compound & space group & system & theory & shortest Br-Al distance [Å] & shortest Br-Ru distance [Å] & distance of Br from the nearest ideal Ru site (a vacated one) [Å] \\
\hline
Ru-Al compound RuAl & Pm-3m, No. 221 & bromine trapped by the ruthenium vacancy, Br adjacent to 8 Al and 6 Ru & r2SCAN meta-GGA & 2.79 & 2.96 & 0.00 \\